Calculated properties

| Formula | Symmetry | Functional | Computed band gap E_g [eV] |
|---|---|---|---|
| Ca2OCl2 | Ibam, No. 72 | HSE06 hybrid DFT | 5.69 |
| ScRh(BO3)2 | R-3, No. 148 | G0W0 with spin-orbit coupling | 3.93 |